Simulation summary

| Crystal | Symmetry | Case | Functional | Remark | Result |
|---|---|---|---|---|---|
| m-ZrO<sub>2</sub> | - | Zn interstitial defect, Δμ<sub>i</sub> = 0 for all elements, relative to the elemental phases | r2SCAN with HSE06 band edges | a lower state may be missing; not checked against measurements | ΔH<sub>f</sub> (E<sub>F</sub> = E<sub>VBM</sub> + E<sub>g</sub>/2) 1.37 eV; energetically most favorable charge state, Fermi level halfway between VBM and CBM 2 e |
| cubic Cu<sub>2</sub>O | Pn-3m, #224 | Sn incorporated on the Cu sublattice, Δμ<sub>i</sub> = 0 for all elements, relative to the elemental phases | HSE06 | not checked against measurements | ΔH<sub>f</sub> (E<sub>F</sub> = E<sub>VBM</sub> + E<sub>g</sub>/2) 1.33 eV; energetically most favorable charge state, Fermi level halfway between VBM and CBM 1 e; formation energy at the VBM for charge state +1 0.32 eV; formation energy at the VBM for charge state 0 1.60 eV; formation energy at the VBM for charge state -1 3.53 eV |